First-principles data

* NiSi$_2$ [Fm-3m], suspended (111)-oriented film, 0.62 nm in thickness,, 6 atomic layers thick, terminated on each side by Si 0.78 Å above the next Ni plane before relaxation, ordered top-side F adsorption at 8×10¹⁴ atoms/cm²: r²SCAN height of F above the film's highest atom 1.60 Å, shortest distance from adsorbed F to Si 1.60 Å
* Ir [Fm-3m], suspended (100)-oriented film, 1.16 nm in thickness,, slab of 6 atomic layers, ordered F adlayer (6.7 atoms/nm²) on the top surface: r²SCAN height of F above the film's highest atom 1.56 Å, shortest distance from adsorbed F to Ir 2.11 Å
* Al3Sc [Pm-3m], free-standing 0.72 nm thick (110) film, 5 atomic layers, both faces Al-terminated, with 4.2 F atoms/nm² adsorbed in an ordered layer on the top face: r²SCAN height of F above the film's highest atom 1.23 Å, shortest distance from adsorbed F to Al 1.88 Å
* NiAl [Pm-3m], suspended (110)-oriented film, 1.21 nm in thickness,, slab of 6 atomic layers, ordered F adlayer (8.6 atoms/nm²) on the top surface: r²SCAN height of F above the film's highest atom 1.25 Å, shortest distance from adsorbed F to Al 1.90 Å